Task: estimate the HSE06-D3//r2SCAN+rVV10 result for CH4 on hydroxylated anatase TiO2(001) with 4.7 terminal OH per nm² (coverage 0.78 per nm², intact) (remark: not checked against measurements; the real surface's reconstruction is left out).
Answer: binding energy to the surface (negative if bound) -0.21 eV

Task: estimate the r2SCAN+rVV10 result for polar orthorhombic ZrO2 (space group 29) with cation-site Sr at 3.12% and compensating O vacancies on 1.56% of the O sublattice ((001) film at 0% biaxial strain, one quasi-random Zr31SrO63 cell, uniform polarization reversal through the tetragonal structure).
Answer: average relative displacement of anions and cations on polarization reversal 0.527 angstrom and path-averaged dynamical charge of the anion -1.98 e

Task: estimate the rev-vdW-DF2//r2SCAN+rVV10 result for the etch step (*O)2Si(OH)2 + H2O(g) → (*O)Si(OH)3 + *OH (H2O breaking the Si-O back bond, with a neighbouring group of the surface as the proton's relay) on (0001)-oriented α-quartz (SiO2) with 9.7 × 10¹⁴ geminal surface hydroxyls per cm² (1.44 nm² cell) (remark: not checked against measurements).
Answer: E_ads of the reactant (negative if bound) -0.52 eV, ΔE (separated reactants → product) 0.95 eV and energy of reaction from isolated reactants to product at the most favorable site sampled 0.15 eV

Q: What does r2SCAN + T-matrix and Boltzmann transport give for Co_{C} in β-silicon carbide (charge +1, Co relaxed off the site, like an interstitial beside a vacancy, no free-carrier scattering, 1e20 defects/cm³) (remark: this method missed its lab check on dopants that give free carriers; the defect's scattering is probably a little low)?
A: The average phonon-defect scattering rate at 2 THz is 2.2 ns⁻¹, the average phonon-defect scattering rate at 3 THz is 350 ns⁻¹, the average phonon-defect scattering rate at 4 THz is 27 ns⁻¹, the average phonon-defect scattering rate at 6 THz is 250 ns⁻¹, the average phonon-defect scattering rate at 8 THz is 160 ns⁻¹ and the average phonon-defect scattering rate at 12 THz is 140 ns⁻¹.

Task: estimate the PBE0-D3(BJ)//ωB97X-D3(BJ) result for the gas-phase dissociative ionization e⁻ + GaF3(NCMe) → GaF3 + MeCN⁺ + 2 e⁻ (NCMe: acetonitrile) (remark: not checked against measurements).
Answer: 0 K thermochemical threshold energy 12.95 eV

Q: What does RPBE give for O at the asymmetric 61.9° grain boundary (1 -5 5)/(-7 -1 1) (Σ17) in bcc Mo (lowest arrangement found, 1.41 solute atoms per nm²) (remark: not checked against measurements; the solute changed the boundary's structure)?
A: The segregation energy from its most stable site in bulk Mo, mean per solute atom (negative if bound) is -2.48 eV.

Task: estimate the ωB97M-V//PBE0-D3(BJ) result for the gas-phase reaction Fe(acac)3 + HF → FeF(acac)2 + Hacac (acac: acetylacetonato) (remark: not checked against measurements; a ground state's spin is unsure).
Answer: ΔH_298K for the reaction 11.7 kJ/mol, reaction free energy at 298 K and 1 bar -7 kJ/mol, reaction free energy at 500 K and 1 bar -21 kJ/mol and reaction free energy at 700 K and 1 bar -34 kJ/mol

Q: What does PBEsol give for polar orthorhombic (Pca21) HfO2 with Al on 12.5% of the cation sites and compensating vacancies on 3.12% of the O sites (stress-free, one quasi-random Hf28Al4O62 cell, single domain, axis 1 the long one and 3 along the polarization as counted from fluorite) (remark: not checked against measurements; a more distorted form of the stress-free polar phase is lower)?
A: The piezoelectric coefficient e33 is -2.36 C/m², the piezoelectric coefficient e31 is -2.30 C/m², the piezoelectric coefficient e32 is -1.70 C/m², the piezoelectric coefficient e15 is -0.23 C/m² and the piezoelectric coefficient e24 is 0.50 C/m².

Task: estimate the scalar-relativistic Hartree-Fock result for an isolated neutral Ti–Mn atom pair (lowest electronic state found, relative to the separate atoms) (remark: not checked against measurements).
Answer: potential energy of interaction with the atoms 1.1 Å apart 39.66 eV, potential energy of interaction with the atoms 1.2 Å apart 27.18 eV, potential energy of interaction with the atoms 1.3 Å apart 19.35 eV, potential energy of interaction with the atoms 1.4 Å apart 14.12 eV, potential energy of interaction with the atoms 1.5 Å apart 10.71 eV and potential energy of interaction with the atoms 1.6 Å apart 8.401 eV

Task: estimate the r2SCAN+rVV10 result for polar orthorhombic Hf0.5Zr0.5O2 (space group 29) with cation-site Ba at 3.12% and compensating O vacancies on 1.56% of the O sublattice ((111) film at +3% biaxial strain, one quasi-random Zr16Hf15BaO63 cell, single domain, axis 1 the long one and 3 along the polarization as counted from fluorite) (remark: functionals disagree widely).
Answer: clamped-ion e33 0.57 C/m² and ion-relaxation contribution to e33 -2.43 C/m²

Task: estimate the PBEsol result for aluminum as a solute on the (0001) face of hexagonal ruthenium (P6_3/mmc) (unreconstructed, with the A step (close-packed, with a square microfacet), on the vicinal (01-19) surface with terraces 10.5 Å wide on average, between A and B steps in turn, one Al per 8.1 Å of step, with Al in place of a step-edge Ru atom) (remark: converged only to about 0.04 eV).
Answer: work function change relative to the clean surface -0.01 eV

Q: What does HISS give for a single water molecule incorporated molecularly or as two hydroxyl groups in amorphous indium gallium zinc oxide (In:Ga:Zn = 4:1:1) (at a site beside a void where it rests at charge 0 as two hydroxyls, with O bonded to In at 2.29 Å, In at 2.30 Å, In at 2.36 Å, and O bonded to In at 2.16 Å, In at 2.26 Å, In at 2.29 Å) (remark: a learned potential made the glass; not checked against measurements, and a related check on crystals missed; one site in one model; includes a lasting rearrangement of the glass)?
A: The energy change on splitting the molecule into two hydroxyl groups is -0.90 eV.